the reaction Ru(CH2CHCH2)2(cod)* → Ru(CH2CHCH2)(CH2CHCH)(cod)* + H* on Ru(0001) precovered with 7.5 NH per nm², 1.59 nm² cell, cod: 1,5-cyclooctadiene by r²SCAN+rVV10//rev-vdW-DF2 (remark: the same calculation in rev-vdW-DF2 missed its lab check on clean surfaces' barriers; the layer has a lower arrangement that the search missed) → E_TS − E_IS, with the adsorbed reactant as initial state 0.04 eV